Computed values

Formula; System; Theory; Remark; Quadrupole coupling C_Q of ⁶⁷Zn [MHz]; Field-gradient asymmetry η
a-In–Ga–Zn–O with cation ratio In:Ga:Zn = 1:3:6; "Zn atom (bonded to 4 O; 3.32 Å from the defect) at interstitial H (charge -1; as a hydroxyl; nearest metals Zn at 2.4 Å, Zn at 2.4 Å, In at 2.6 Å, Zn at 2.7 Å and Zn at 2.7 Å)"; DFT-r2SCAN; "such values missed their lab check; a learned potential made the glass; metals trap two of the electrons, and in HSE06 such forms are almost never as stable as charge +1"; -17.1; 0.67